Simulation summary

compound & space group & functional & result \\
\hline
TlSO₂Br & Pmmn, #59 & r2SCAN+rVV10 & computed band gap 1.93 eV \\
LiCaFe4As4 & P4/mmm & DFT-r2SCAN & formation energy -0.39 eV/atom \\